Computed values

Calculations on a neutral missing N atom (v_N) (site 2 of 4) in SiGe2N4 in P21/m (28-atom cell, from the pure elements) with DFT (PBE) (remark: doubtful: it includes the strain energy of another functional's geometry) yield an E_form of 4.0 eV.
With PW91, we obtain for a neutral Li antisite on the Mg site (Li_Mg) (site 7 of 7) in SnMg14Li in Amm2 (32-atom cell, from the pure elements) (remark: doubtful: it includes the strain energy of another functional's geometry) an E_form of -0.2 eV.
With DFT (PBEsol), we obtain for a neutral Ge antisite on the Se site (Ge_Se) in SnGe2SeTe2 in P3m1 (24-atom cell, from the pure elements) (remark: doubtful: it includes the strain energy of another functional's geometry) an E_form of 1.8 eV.
Calculations on a neutral Ge antisite on the Se site (Ge_Se) in a sheet of GeSb2SeTe3 (28-atom cell, from the pure elements) with DFT (PBE) yield an E_form of 1.6 eV.
With DFT (PBEsol), we obtain for a neutral missing Zn atom (v_Zn) (site 1 of 2) in Zn2HgCdS4 in P3m1 (under +2.4% of biaxial strain in the (0001) plane, 32-atom cell, from the pure elements) an E_form of 3.7 eV.
Calculations on a neutral Sn antisite on the Si site (Sn_Si) (next to 1 Ge, 2 Si and 1 Sn) in SnGeSi6 in P-42m (32-atom cell, from the pure elements) with DFT (PBE) yield an E_form of 0.4 eV.
Calculations on a neutral missing Zr atom (Va_Zr) in Al6VZr in P4/mmm (32-atom cell, from the pure elements) with MACE-MPA-0 (machine-learned potential) yield an E_form of 2.0 eV.
With DFT (PBE), we obtain for a neutral missing Al atom (v_Al) (site 1 of 2) in Al3GaN4 in P-42m (under -3% of biaxial strain in the (001) plane, 32-atom cell, from the pure elements) (remark: doubtful: it includes the strain energy of another functional's geometry) an E_form of 8.9 eV.
With DFT (PBE), we obtain for a neutral missing Hg atom (v_Hg) in HgCdSSe in R3m (28-atom cell, from the pure elements) an E_form of 2.2 eV.
Calculations on a neutral missing B atom (v_B) in AlBAs2 in P-4m2 (32-atom cell, from the pure elements) with DFT (PBE) yield an E_form of 1.1 eV.
With revPBE, we obtain for a neutral missing Pb atom (v_Pb) (next to 3 Ge and 1 Si) in PbSiGe2 in P3m1 (32-atom cell, from the pure elements) (remark: doubtful: it includes the strain energy of another functional's geometry) an E_form of -0.2 eV.
With BLYP, we obtain for a neutral O vacancy (site 3 of 5) in monoclinic Y2O3 in C2/m (30-atom cell, O-rich) (remark: doubtful: it includes the strain energy of another functional's geometry) an E_form of 6.8 eV.
Calculations on a neutral missing Zr atom (v_Zr) (site 1 of 2) in TiZr4C5 in C2/m (30-atom cell, from the pure elements) with DFT (PBEsol) yield an E_form of 9.5 eV.
With RPBE, we obtain for a neutral Si vacancy (site 1 of 3) in Si5C in I-4m2 (30-atom cell, Si-rich) (remark: doubtful: it includes the strain energy of another functional's geometry) an E_form of 0.2 eV.
With DFT (PBEsol), we obtain for a neutral missing In atom (v_In) (next to 4 P) in In3P2As in I-4m2 (30-atom cell, from the pure elements) an E_form of 4.1 eV.
With DFT (PBE), we obtain for a neutral missing Ru atom (v_Ru) in Al4CuRu in R-3m (24-atom cell, from the pure elements) an E_form of 1.6 eV.